First-principles data

Compound, Case, Functional, Remark, Result
amorphous Ga-Zn oxide (Ga:Zn = 5:1), "O vacancy holding one H (charge 0; as H on metal; the missing O was bonded to 3 Ga and 1 Zn; nearest metals Ga at 1.6 Å, Ga at 1.9 Å, Ga at 2.3 Å, Zn at 2.7 Å and Ga at 3.4 Å)", HSE06 on r2SCAN geometries, not checked against measurements; a learned potential made the glass; this form is never the stable one in HSE06, "rms width of the whole ESR spectrum from In, Ga and H hyperfine coupling 90.3 mT; root-mean-square width of the entire electron spin resonance spectrum arising from indium, gallium and hydrogen hyperfine interactions (neglecting the nucleus that broadens it most) 27.8 mT; spin delocalization (participation ratio, fraction of the ~170-atom cell) 0.036"
amorphous In-Ga-Zn-O (In:Ga:Zn = 1:2:1), "O vacancy (charge +1; the missing O was bonded to 2 Ga and 1 Zn; nearest metals Ga at 1.6 Å, Zn at 2.6 Å, Ga at 2.7 Å, Ga at 2.9 Å and Ga at 3.1 Å)", HSE06 on r2SCAN geometries, not checked against measurements; a learned potential made the glass; this form is never the stable one in HSE06, "rms width of the whole ESR spectrum from In, Ga and H hyperfine coupling 129.4 mT; root-mean-square width of the entire electron spin resonance spectrum arising from indium, gallium and hydrogen hyperfine interactions (neglecting the nucleus that broadens it most) 8.3 mT; spin delocalization (participation ratio, fraction of the ~170-atom cell) 0.022"
amorphous InGaZnO4 quenched at 270 K/ps, "interstitial H (charge 0; as H on metal; nearest metals Zn at 1.8 Å, In at 2.1 Å, In at 2.7 Å, Ga at 3.2 Å and In at 3.5 Å)", HSE06 on r2SCAN geometries, not checked against measurements; a learned potential made the glass; the structure isn't a minimum in HSE06; this form is never the stable one in HSE06, "rms width of the whole ESR spectrum from In, Ga and H hyperfine coupling 42.8 mT; root-mean-square width of the entire electron spin resonance spectrum arising from indium, gallium and hydrogen hyperfine interactions (neglecting the nucleus that broadens it most) 16.5 mT; spin delocalization (participation ratio, fraction of the ~170-atom cell) 0.041"
amorphous In-Ga-Zn-O (In:Ga:Zn = 1:3:6), "O vacancy (charge +1; the missing O was bonded to 1 In, 1 Ga and 2 Zn; nearest metals Ga at 1.8 Å, In at 2.0 Å, Zn at 2.1 Å, Zn at 2.1 Å and Zn at 3.5 Å)", HSE06 on r2SCAN geometries, not checked against measurements; a learned potential made the glass; this form is never the stable one in HSE06, "rms width of the whole ESR spectrum from In, Ga and H hyperfine coupling 80.7 mT; root-mean-square width of the entire electron spin resonance spectrum arising from indium, gallium and hydrogen hyperfine interactions (neglecting the nucleus that broadens it most) 31.3 mT; spin delocalization (participation ratio, fraction of the ~150-atom cell) 0.040"
amorphous In-Ga-Zn-O (In:Ga:Zn = 1:1:2), "O vacancy (charge +1; the missing O was bonded to 3 In and 1 Zn; nearest metals In at 2.0 Å, Zn at 2.0 Å, In at 2.4 Å, In at 2.8 Å and Zn at 3.7 Å)", r2SCAN, not checked against measurements; a learned potential made the glass; this form is never the stable one in HSE06, "rms width of the whole ESR spectrum from In, Ga and H hyperfine coupling 238.7 mT; root-mean-square width of the entire electron spin resonance spectrum arising from indium, gallium and hydrogen hyperfine interactions (neglecting the nucleus that broadens it most) 39.7 mT; spin delocalization (participation ratio, fraction of the ~160-atom cell) 0.072"
non-crystalline Ga-Zn oxide of metal composition Ga:Zn = 1:5, "O vacancy holding one H (charge 0; as H on metal; the missing O was bonded to 2 Ga and 1 Zn; nearest metals Ga at 1.9 Å, Ga at 2.0 Å, Ga at 2.5 Å, Zn at 2.5 Å and Zn at 3.1 Å)", LAK on r2SCAN geometries, not checked against measurements; a learned potential made the glass; this form is never the stable one in HSE06, "rms width of the whole ESR spectrum from In, Ga and H hyperfine coupling 75.8 mT; root-mean-square width of the entire electron spin resonance spectrum arising from indium, gallium and hydrogen hyperfine interactions (neglecting the nucleus that broadens it most) 1.9 mT; spin delocalization (participation ratio, fraction of the ~150-atom cell) 0.045"
amorphous In-Ga-Zn oxide (In:Ga:Zn = 1:3:2), "O vacancy holding one H (charge 0; as H on metal; the missing O was bonded to 2 Ga and 1 Zn; nearest metals Ga at 1.6 Å, Ga at 1.9 Å, Zn at 2.2 Å, Ga at 3.2 Å and Ga at 3.3 Å)", HSE06 on r2SCAN geometries, not checked against measurements; a learned potential made the glass; this form is never the stable one in HSE06, "rms width of the whole ESR spectrum from In, Ga and H hyperfine coupling 89.0 mT; root-mean-square width of the entire electron spin resonance spectrum arising from indium, gallium and hydrogen hyperfine interactions (neglecting the nucleus that broadens it most) 9.2 mT; spin delocalization (participation ratio, fraction of the ~170-atom cell) 0.035"
amorphous In-Zn oxide (In:Zn = 2:1), O vacancy (charge +1), LAK on r2SCAN geometries, not checked against measurements; a learned potential made the glass; such forms are almost never the stable ones; most sites may ionize in a larger cell; some sites aren't minima in HSE06, "σ of the entire EPR pattern (In, Ga and H hfs), avg. of 11 sites 366.7 mT; narrowest overall EPR linewidth (standard deviation) from In, Ga and H hyperfine interactions across 11 sites 219.9 mT; square root of the second central moment of the full In, Ga and H EPR hyperfine pattern, maximum over 11 sites 452.7 mT; 1σ spread of ΔB_rms for the full ESR pattern from In, Ga and H hyperfine splittings (11 sites) 87.1 mT"
amorphous In-Ga-Zn-O (In:Ga:Zn = 5:1:6), "interstitial H (charge 0; as H on metal; nearest metals Ga at 1.8 Å, Zn at 2.6 Å, Zn at 2.7 Å, Ga at 2.7 Å and In at 3.1 Å)", HSE06 on r2SCAN geometries, not checked against measurements; a learned potential made the glass; this form is never the stable one in HSE06, "rms width of the whole ESR spectrum from In, Ga and H hyperfine coupling 17.7 mT; root-mean-square width of the entire electron spin resonance spectrum arising from indium, gallium and hydrogen hyperfine interactions (neglecting the nucleus that broadens it most) 7.8 mT; spin delocalization (participation ratio, fraction of the ~160-atom cell) 0.021"
non-crystalline In-Zn oxide of metal composition In:Zn = 1:1, "O vacancy (charge +1; the missing O was bonded to 2 In and 1 Zn; nearest metals In at 2.0 Å, Zn at 2.1 Å, In at 2.2 Å, In at 3.1 Å and In at 3.3 Å)", LAK on r2SCAN geometries, not checked against measurements; a learned potential made the glass; it may ionize in a larger cell; this form is never the stable one in HSE06, "rms width of the whole ESR spectrum from In, Ga and H hyperfine coupling 343.5 mT; root-mean-square width of the entire electron spin resonance spectrum arising from indium, gallium and hydrogen hyperfine interactions (neglecting the nucleus that broadens it most) 17.1 mT; spin delocalization (participation ratio, fraction of the ~160-atom cell) 0.046"
Ga2O3 in the amorphous state, "O vacancy (charge +1; the missing O was bonded to 3 Ga; nearest metals Ga at 1.9 Å, Ga at 2.3 Å, Ga at 2.9 Å, Ga at 3.2 Å and Ga at 3.5 Å)", HSE06 on r2SCAN geometries, not checked against measurements; a learned potential made the glass; this form is never the stable one in HSE06, "rms width of the whole ESR spectrum from In, Ga and H hyperfine coupling 166.4 mT; root-mean-square width of the entire electron spin resonance spectrum arising from indium, gallium and hydrogen hyperfine interactions (neglecting the nucleus that broadens it most) 1.9 mT; spin delocalization (participation ratio, fraction of the ~180-atom cell) 0.016"
amorphous In-Ga-Zn oxide (In:Ga:Zn = 1:4:1), "O vacancy holding two H (charge +1; as H2; the missing O was bonded to 3 Ga; nearest metals Ga at 1.9 Å, Ga at 2.4 Å, Ga at 2.8 Å, Ga at 3.0 Å and Ga at 3.2 Å)", LAK on r2SCAN geometries, not checked against measurements; a learned potential made the glass; this form is never the stable one in HSE06, "rms width of the whole ESR spectrum from In, Ga and H hyperfine coupling 145.1 mT; root-mean-square width of the entire electron spin resonance spectrum arising from indium, gallium and hydrogen hyperfine interactions (neglecting the nucleus that broadens it most) 10.3 mT; spin delocalization (participation ratio, fraction of the ~170-atom cell) 0.023"
non-crystalline In-Ga oxide of metal composition In:Ga = 1:1, "O vacancy (charge +1; the missing O was bonded to 3 Ga; nearest metals Ga at 1.9 Å, Ga at 2.2 Å, Ga at 2.2 Å, Ga at 3.3 Å and In at 3.3 Å)", HSE06 on r2SCAN geometries, not checked against measurements; a learned potential made the glass; it may ionize in a larger cell; this form is never the stable one in HSE06, "rms width of the whole ESR spectrum from In, Ga and H hyperfine coupling 81.5 mT; root-mean-square width of the entire electron spin resonance spectrum arising from indium, gallium and hydrogen hyperfine interactions (neglecting the nucleus that broadens it most) 27.6 mT; spin delocalization (participation ratio, fraction of the ~180-atom cell) 0.039"
amorphous In-Zn oxide (In:Zn = 1:5), "interstitial H (charge 0; as H on metal; nearest metals Zn at 1.7 Å, Zn at 1.7 Å, In at 2.8 Å, Zn at 3.0 Å and In at 3.0 Å)", LAK on r2SCAN geometries, not checked against measurements; a learned potential made the glass; the structure isn't a minimum in HSE06; this form is never the stable one in HSE06, "rms width of the whole ESR spectrum from In, Ga and H hyperfine coupling 8.8 mT; root-mean-square width of the entire electron spin resonance spectrum arising from indium, gallium and hydrogen hyperfine interactions (neglecting the nucleus that broadens it most) 7.0 mT; spin delocalization (participation ratio, fraction of the ~150-atom cell) 0.105"
non-crystalline Ga-Zn oxide of metal composition Ga:Zn = 2:1, "interstitial H (charge 0; as H on metal; nearest metals Zn at 1.7 Å, Ga at 1.9 Å, Ga at 2.6 Å, Zn at 2.8 Å and Ga at 3.4 Å)", HSE06 on r2SCAN geometries, not checked against measurements; a learned potential made the glass; the structure isn't a minimum in HSE06; this form is never the stable one in HSE06, "rms width of the whole ESR spectrum from In, Ga and H hyperfine coupling 18.7 mT; root-mean-square width of the entire electron spin resonance spectrum arising from indium, gallium and hydrogen hyperfine interactions (neglecting the nucleus that broadens it most) 6.1 mT; spin delocalization (participation ratio, fraction of the ~170-atom cell) 0.036"
amorphous In-Ga-Zn-O (In:Ga:Zn = 3:1:2), "O vacancy (charge +1; the missing O was bonded to 3 In and 1 Zn; nearest metals Zn at 1.7 Å, In at 2.1 Å, In at 2.4 Å, In at 2.7 Å and In at 3.4 Å)", LAK on r2SCAN geometries, not checked against measurements; a learned potential made the glass; it may ionize in a larger cell; this form is never the stable one in HSE06, "rms width of the whole ESR spectrum from In, Ga and H hyperfine coupling 341.2 mT; root-mean-square width of the entire electron spin resonance spectrum arising from indium, gallium and hydrogen hyperfine interactions (neglecting the nucleus that broadens it most) 21.0 mT; spin delocalization (participation ratio, fraction of the ~170-atom cell) 0.051"
amorphous In-Ga-Zn-O (In:Ga:Zn = 3:1:1), "O vacancy (charge +1; the missing O was bonded to 3 In and 1 Ga; nearest metals Ga at 1.7 Å, In at 2.2 Å, In at 2.5 Å, In at 2.9 Å and In at 3.4 Å)", LAK on r2SCAN geometries, not checked against measurements; a learned potential made the glass; this form is never the stable one in HSE06, "rms width of the whole ESR spectrum from In, Ga and H hyperfine coupling 195.8 mT; root-mean-square width of the entire electron spin resonance spectrum arising from indium, gallium and hydrogen hyperfine interactions (neglecting the nucleus that broadens it most) 32.2 mT; spin delocalization (participation ratio, fraction of the ~170-atom cell) 0.055"
non-crystalline In-Ga oxide of metal composition In:Ga = 1:2, "O vacancy holding one H (charge 0; as H on metal; the missing O was bonded to 1 In and 2 Ga; nearest metals Ga at 1.6 Å, Ga at 1.7 Å, In at 2.9 Å, Ga at 3.1 Å and Ga at 3.2 Å)", LAK on r2SCAN geometries, not checked against measurements; a learned potential made the glass; this form is never the stable one in HSE06, "rms width of the whole ESR spectrum from In, Ga and H hyperfine coupling 137.4 mT; root-mean-square width of the entire electron spin resonance spectrum arising from indium, gallium and hydrogen hyperfine interactions (neglecting the nucleus that broadens it most) 66.4 mT; spin delocalization (participation ratio, fraction of the ~180-atom cell) 0.041"
non-crystalline In-Zn oxide of metal composition In:Zn = 1:3, "O vacancy (charge +1; the missing O was bonded to 1 In and 3 Zn; nearest metals Zn at 1.9 Å, Zn at 2.0 Å, Zn at 2.4 Å, In at 2.6 Å and Zn at 3.1 Å)", HSE06 on r2SCAN geometries, not checked against measurements; a learned potential made the glass; it may ionize in a larger cell; this form is never the stable one in HSE06, "rms width of the whole ESR spectrum from In, Ga and H hyperfine coupling 23.7 mT; root-mean-square width of the entire electron spin resonance spectrum arising from indium, gallium and hydrogen hyperfine interactions (neglecting the nucleus that broadens it most) 18.3 mT; spin delocalization (participation ratio, fraction of the ~150-atom cell) 0.101"
amorphous In-Ga-Zn-O (In:Ga:Zn = 10:1:1), "O vacancy holding one H (charge 0; as H on metal; the missing O was bonded to 4 In; nearest metals In at 1.9 Å, In at 2.3 Å, Zn at 2.6 Å, In at 2.8 Å and In at 2.9 Å)", LAK on r2SCAN geometries, not checked against measurements; a learned potential made the glass; it may ionize in a larger cell; this form is never the stable one in HSE06, "rms width of the whole ESR spectrum from In, Ga and H hyperfine coupling 326.2 mT; root-mean-square width of the entire electron spin resonance spectrum arising from indium, gallium and hydrogen hyperfine interactions (neglecting the nucleus that broadens it most) 140.0 mT; spin delocalization (participation ratio, fraction of the ~180-atom cell) 0.046"
amorphous In-Zn oxide (In:Zn = 1:2), "O vacancy holding one H (charge 0; as H on metal; the missing O was bonded to 4 Zn; nearest metals Zn at 1.7 Å, Zn at 1.8 Å, Zn at 2.3 Å, Zn at 3.2 Å and Zn at 3.4 Å)", r2SCAN, not checked against measurements; a learned potential made the glass; this form is never the stable one in HSE06, "rms width of the whole ESR spectrum from In, Ga and H hyperfine coupling 548.3 mT; root-mean-square width of the entire electron spin resonance spectrum arising from indium, gallium and hydrogen hyperfine interactions (neglecting the nucleus that broadens it most) 5.0 mT; spin delocalization (participation ratio, fraction of the ~160-atom cell) 0.042"